Computed values

trigonal ordered Sn0.2Si0.8C [P3m1] was studied in PET-MAD-S 1.6 (machine-learned potential), where its lowest optical-branch frequency at the BZ center (negative for an imaginary mode) equals 104.0 cm⁻¹.
trigonal In2ScAlO4 [P-3m1] was studied in PBE, where its lowest optical-branch frequency at the BZ center (negative for an imaginary mode) equals 39.82 cm⁻¹.
Within PBE, tetragonal NaLaHf2O6 [P4/mmm] is found to have a lowest optical-branch frequency at the BZ center (negative for an imaginary mode) of -76.20 cm⁻¹.
tetragonal Ti2TaRu3 [P4/mmm] was studied in PET-OMAD-S (machine-learned potential), where its lowest optical-branch frequency at the BZ center (negative for an imaginary mode) equals 93.57 cm⁻¹.
trigonal ordered CdSe0.5Te0.5 [P3m1] (biaxially strained by -1.5% in the (0001) plane) was studied in r2SCAN, where its lowest optical-branch frequency at the BZ center (negative for an imaginary mode) equals 29.05 cm⁻¹.
hexagonal Ti3Co3Ge2Si [P-6] was studied in SevenNet-0 (machine-learned potential), where its lowest optical-branch frequency at the BZ center (negative for an imaginary mode) equals 90.38 cm⁻¹.
Within MACE-MPA-0 (machine-learned potential), Ac2ZnSn [Fm-3m] (+0.5% biaxial strain in the (001) plane) is found to have a lowest optical-branch frequency at the BZ center (negative for an imaginary mode) of 69.61 cm⁻¹.
Within PBE, an isolated sheet of GeSe (germanium monoselenide) (uniaxial strain εxx = +0.75%, x ∥ shortest lattice vector) is found to have a lowest optical-branch frequency at the BZ center (negative for an imaginary mode) of 72.65 cm⁻¹.
Within PET-OMat-S (machine-learned potential), tetragonal NiCu3Al4 [P4/mmm] is found to have a lowest optical-branch frequency at the BZ center (negative for an imaginary mode) of 92.18 cm⁻¹.
tetragonal Na2MgF4 [I4/mmm] was studied in PBEsol, where its lowest optical-branch frequency at the BZ center (negative for an imaginary mode) equals -48.98 cm⁻¹, its average ε∞ equals 1.885, its polarization-averaged long-wavelength refractive index equals 1.373 and its extraordinary minus ordinary refractive index equals -0.015.
GaB4P5 [Cm] was studied in GFN1-xTB (tight binding), where its lowest optical-branch frequency at the BZ center (negative for an imaginary mode) equals 73.12 cm⁻¹.
hexagonal MnTe (manganese(II) telluride) [P63/mmc] was studied in PBEsol (remark: not the ground state), where its lowest optical-branch frequency at the BZ center (negative for an imaginary mode) equals 120.0 cm⁻¹.
Within PBE, rhombohedral ordered Sc0.5In0.5N [R-3m] (ε_biax = +2% in the (0001) plane, all other strains zero) is found to have a lowest optical-branch frequency at the BZ center (negative for an imaginary mode) of 109.5 cm⁻¹ and an average ε∞ of 9.638.
Within PBE+D3(BJ), zinc-blende gallium(III) arsenide [F-43m] ([110] axis strained by +1.6%, remaining dimensions unchanged) is found to have a lowest optical-branch frequency at the BZ center (negative for an imaginary mode) of 260.9 cm⁻¹.
Within TPSS, an isolated sheet of SnS2 (tin(IV) sulfide) (in-plane strain: +3%, biaxial) is found to have a lowest optical-branch frequency at the BZ center (negative for an imaginary mode) of 185.8 cm⁻¹.
Within PET-OMat-S (machine-learned potential), CdZnO2 [P3m1] (-2% biaxial strain in the (0001) plane) is found to have a lowest optical-branch frequency at the BZ center (negative for an imaginary mode) of 66.58 cm⁻¹.